| compound | system | method | remark | per-cell infrared absorption intensity for light polarized normal to the surface [km/mol] |
|---|---|---|---|---|
| (101) surface of α-cristobalite SiO$_{2}$ with 4.9 Q³ silanols/nm² | band of the Si-O stretch of OH bonded to Si (mixed with the bend of OH bonded to Si; motion of the slab's own bonds; the lower in wavenumber of 2 such; 2 modes per cell) at the reacting site before the step B-O-H* + Hf(NMe2)4 → B-O-Hf(NMe2)3* + HNMe2 (earlier: BCl3 binds at O-H and loses Cl as HCl, then H2O replaces the grafted group's Cl with OH, releasing HCl (twice)), in-plane cell area of 1.6 nm² | PBEsol | not checked against measurements | 130 |
| otherwise unpassivated Si(001)-2×1 surface | band of the Si-H stretch of SiH bonded to two Ge and Si (one mode per cell) at the reacting site after the step SiH2* → SiH* + H* (bridging neighbouring atoms of two dimers in one row (Ge and Ge)), in-plane cell area of 2.4 nm² | PBEsol | not checked against measurements; the product may have lower forms | 2.1 |
| β-Si3N4(0001) with 6.0 NH2 and 6.0 NH per nm² | band of the wag of NH2 bonded to Hf and Si (mixed with the rock of NH2 bonded to Si; the 3rd highest in wavenumber of 4 such; one mode per cell) at the reacting site after the step N-H* + HfBr4 → N-HfBr3* + HBr, 1.5 nm² cell | r2SCAN+rVV10 | not checked against measurements; the product may have lower forms | 32 |
| Ru(0001), with a quarter layer of O in hcp hollows (2×2) | band of the skeletal bend at N bonded to two C, Ru and Ti (the lower in wavenumber of 2 such; one mode per cell) at the reacting site after the step Ti(NMe2)4 → Ti(NMe2)3* + NMe2*, in-plane cell area of 1.0 nm² | r2SCAN+rVV10 | not checked against measurements; the product may have lower forms | 2.1 |
| amorphous InGaZnO$_{4}$ surface model (OH coverage = 6.9 nm⁻²) | band of the twist of SiH2 bonded to two O (one mode per cell) at the reacting site after the step O-SiH2(NHtBu)* + H2O → O-SiH2(OH)* + tBuNH2 (earlier: SiH2(NHtBu)2 binds at O-H and loses NHtBu as tBuNH2), in-plane cell area of 1.2 nm² | r2SCAN+rVV10 | not checked against measurements; one small patch, and a learned potential made the glass; the product may have lower forms | 0.2 |